DFT results

hexagonal SrNaSb (P6₃/mmc), +0.5% uniaxial deformation along [11̄00] by DFT-LDA => calculated band-gap energy 0.00 eV
cubic Cs₂SiF₆ (cesium hexafluorosilicate) (Fm3̄m), lattice parameters set to Cs₂RuF₆ values by HSE06 hybrid DFT => calculated band-gap energy 9.14 eV
hexagonal BSe (boron monoselenide) (P6₃/mmc) by HSE06 hybrid DFT => calculated band-gap energy 0.00 eV
orthorhombic ZnCo₂Hf₂ (Immm) by vdW-DF-C09 => calculated band-gap energy 0.00 eV
hexagonal HCoOCl (P6₃mc), udud magnetic order by AM05 => calculated band-gap energy 0.00 eV
monoclinic SnIn₇Ni₄Rh₂ (Pm), lattice parameters set to Rh₂Pt₄In₇Sn values by HSE06 hybrid DFT => calculated band-gap energy 0.00 eV
HgCoC4N4Se4 (I-4), +0.8% biaxial strain in the (001) plane by HSE06 hybrid DFT => calculated band-gap energy 3.21 eV
brownmillerite In₂Sr₂O₅ by HSE06 hybrid DFT => calculated band-gap energy 2.34 eV